Computed values

intermediate in the aqueous cleavage of the Si-H bond of SiH(GeH3)2-H (a cluster model of SiGe) by NH2O⁻, 3 further explicit waters, etchant at 1 mol/L, associative path; at this point: adduct by B3LYP-D4/C-PCM => Si–H_LG distance (LG: leaving group) 1.498 angstrom, d(Si–O) of the new bond 1.879 angstrom, angle subtended at the central atom by the added group and the leaving group 90 deg
bare m-HfO2(-111) surface, As atom (bonded to 3 H, and to Hf of the surface) of intact adsorbed AsH3, θ = 0.76 nm⁻² by r²SCAN+rVV10 => shortest As–H bond length 1.50 angstrom, As-H bond length (max) 1.51 angstrom, As–Hf bond length to the surface 2.97 angstrom, height above the topmost non-hydrogen atom of the adsorbate-free surface 1.7 angstrom
unsupported 6-cation-layer slab model of the rutile (P42/mnm) TiO2 (110) surface, bare 2×1 supercell of 38 Å² with 2 Gd substituting for Ti and 1 O vacancy, dopants in cation layer 2 from the surface by r²SCAN+rVV10 (remark: not checked against measurements; the k-mesh can miss a band edge; 4f levels left out) => ionisation potential of the dopant-side surface 7.96 eV, IP (far surface) 7.69 eV, dopant-side electron affinity 5.55 eV, electron affinity (EA) at the face farther from the dopants 5.28 eV, calculated energy band gap (counting any surface states) 2.41 eV
β-phase Si3N4 (10-10) surface with areal densities of 4.5 NH2/nm² and 4.5 NH/nm², gain peak (mostly the antisymmetric N-H stretch of hydrogen-bonded NH2 bonded to Si) in the infrared difference spectrum (after less before, reacting groups only, field normal to the surface, 20 cm-1 line width) of the step N-H* + SiMe3(NMe2) → N-SiMe3* + HNMe2, cell area 1.3 nm² by r²SCAN+rVV10 (remark: such values missed their lab check in r2SCAN+rVV10; the product may have lower forms) => harmonic frequency 3553 1/cm
polar orthorhombic (Pca21) ZrO2 with Se on 6.25% of the anion sites, stress-free Zr32O60Se4 supercell, uniform ferroelectric switching through the tetragonal phase by HSE06 on r²SCAN+rVV10 geometries (remark: not checked against measurements; the tetragonal structure is no minimum here, so the path may pass by others) => ΔE_sw (switching barrier) 169.5 meV per formula unit
the reaction Mo(CH3)F5* → MoF5* + CH3* on Mo(111) by r²SCAN+rVV10//rev-vdW-DF2 (remark: this method puts whole depositions too far uphill) => reaction energy for separately adsorbed reactants and products -1.02 eV
atomic Rh incorporated interstitially in a-C:H ([H] = 36 at.%), E_F halfway between the valence and conduction band edges by HSE06 on r²SCAN geometries (remark: not checked against measurements; the glass is a bond-switching model) => energetically favored charge state 0.00 e
diffusion of the interstitial H along the coincidence interface of Si-terminated CoSi2(111) with N-terminated WC-type TaN(0001), matched at 7:12 surface cells, rotated by 10.9°, TaN strained by -2.2% and -2.2% by DFT (PBEsol) (remark: the same calculation in r2SCAN missed its lab check; an idealized interface; a lower structure may exist; the clean interface may be only metastable) => migration energy barrier in the [-101] direction 1.06 eV, migration energy barrier in the [1-21] direction 1.06 eV, lowest activation energy for migration along the boundary minus that in the bulk 0.76 eV, migration barrier in the easiest direction minus the bulk's, plus the segregation energy -0.02 eV
Ni3Al in #221, V_Ni–He complex, He coordinated by 4 Al and 8 Ni by r2SCAN meta-GGA (remark: run without spin, though r2SCAN would give the crystal moments) => shortest helium-aluminum distance 2.50 angstrom, shortest helium-nickel distance 2.53 angstrom, He offset from the closest perfect-lattice Ni position (a vacancy) 0.00 angstrom
adsorbate-free W (110) facet, surface W atom (bonded to 10 W, and to F of the adsorbate; level with the adsorbate-free surface's top heavy atom; one of 3 alike) beside intact adsorbed hexafluorobutadiene, θ = 0.88 nm⁻² by PBEsol ΔSCF on r²SCAN+rVV10 geometries (remark: its lab check passed, but had no case like this; at best metastable, as a reacted form is lower) => W 4f7/2 binding energy (referenced to the Fermi level, calibrated to one measured line) 31.40 eV, XPS chemical shift of W 4f7/2 from the substrate component 0.01 eV
an N dangling bond (backed by two Si and one Ga) with added H near the interface of Si3N4 on the polar faces of Al0.25Ga0.75N, 1.3 Å into the amorphous Si3N4 from interface 1, the metal face, (0001), of Al0.25Ga0.75N against Si3N4 by HSE06 hybrid DFT (remark: one site in one model; the carrier is trapped on other atoms nearby; a lower structure may be missing; a form with H as a separate proton is probably lower; not checked against measurements) => energy required to remove the H atom to a free neutral atom at fixed defect charge 0 4.47 eV
polar orthorhombic (Pca21) HfO2 with Se on 1.56% of the anion sites, stress-free conditions, Hf32O63Se computational cell, 32 formula units reversing polarization by the lowest-barrier unconstrained path located by HSE06 on r²SCAN+rVV10 geometries (remark: not checked against measurements) => ΔE_sw (switching barrier) 48.7 meV per formula unit